First-principles data

- monoclinic hafnium dioxide, point defect Os<sub>Hf</sub>, charge -1, spin 1/2, about C1 symmetry, nucleus: O with 3 Hf at 2.07 to 2.12 Å, 2.69 Å from the atom with the most spin: DD-PBE0 on HSE06 geometries isotropic part of the ¹⁷O hyperfine tensor -33.5 MHz, ¹⁷O anisotropic HFCC A<sub>aniso</sub> (A∥ = A<sub>iso</sub> + 2A_aniso) -7.23 MHz, quadrupolar coupling constant χ of oxygen-17 1.40 MHz, Voronoi spin population of the atom 0.052 electrons
- baddeleyite (zirconium oxide), nearest-neighbor V<sub>O</sub>–Mg<sub>Zr</sub> pair, charge +1, spin 1/2, on the O site with 3 Zr at a mean 2.09 Å, about C1 symmetry, nucleus: O with 3 Zr at 2.05 to 2.20 Å, 2.6 Å from the atom with the most spin: r²SCAN on HSE06 geometries (remark: this charge is never the stable one; in a test radical the isotropic part was over 25% off the all-electron value) isotropic part of the ¹⁷O hyperfine tensor -19.9 MHz, ¹⁷O anisotropic HFCC A<sub>aniso</sub> (A∥ = A<sub>iso</sub> + 2A_aniso) -14.7 MHz
- theta-Al2O3 [C2/m], F on O's site next to a vacancy of O, charge 0, spin 1/2, on the O site with 3 Al at a mean 1.83 Å and the O site with 3 Al at a mean 1.79 Å, about C1 symmetry, nucleus: O with 3 Al at 1.78 to 1.84 Å, 3.39 Å from the atom with the most spin: r²SCAN on HSE06 geometries (remark: in a test radical the isotropic part was over 25% off the all-electron value) isotropic part of the ¹⁷O hyperfine tensor -46.3 MHz, ¹⁷O anisotropic HFCC A<sub>aniso</sub> (A∥ = A<sub>iso</sub> + 2A_aniso) -4.14 MHz
- beta-gallia, point defect Re<sub>Ga</sub>, charge +3, spin 1/2, on the Ga site with 6 O at a mean 2.00 Å, about Cs symmetry, nucleus: O with 3 Ga at 1.94 to 2.15 Å and 1 Re at 2.02 Å, 2.02 Å from the atom with the most spin, mean of 2 alike: DD-PBE0 on HSE06 geometries isotropic part of the ¹⁷O hyperfine tensor -1.32 MHz, ¹⁷O anisotropic HFCC A<sub>aniso</sub> (A∥ = A<sub>iso</sub> + 2A_aniso) -6.03 MHz, quadrupolar coupling constant χ of oxygen-17 -2.61 MHz, Voronoi spin population of the atom 0.040 electrons
- α-quartz silicon dioxide [P3<sub>2</sub>21], nearest-neighbor S<sub>O</sub>–Hf<sub>Si</sub> pair, charge +1, spin 1/2, about C1 symmetry, nucleus: O with 2 Si at 1.62 Å, 3.25 Å from the atom with the most spin: DD-PBE0 on HSE06 geometries isotropic part of the ¹⁷O hyperfine tensor -7.16 MHz, ¹⁷O anisotropic HFCC A<sub>aniso</sub> (A∥ = A<sub>iso</sub> + 2A_aniso) -1.82 MHz, quadrupolar coupling constant χ of oxygen-17 -5.48 MHz, Voronoi spin population of the atom 0.015 electrons
- rutile GeO2 [P42/mnm], As on Ge's site next to Si on Ge's site, charge 0, spin 1/2, about C2v symmetry, nucleus: O with 2 Ge at 1.87 to 1.90 Å and 1 As at 1.95 Å, 1.95 Å from the atom with the most spin, mean of 2 alike: DD-PBE0 on HSE06 geometries (remark: this charge is never the stable one) isotropic part of the ¹⁷O hyperfine tensor -105 MHz, ¹⁷O anisotropic HFCC A<sub>aniso</sub> (A∥ = A<sub>iso</sub> + 2A_aniso) -16.1 MHz, quadrupolar coupling constant χ of oxygen-17 8.34 MHz, Voronoi spin population of the atom 0.098 electrons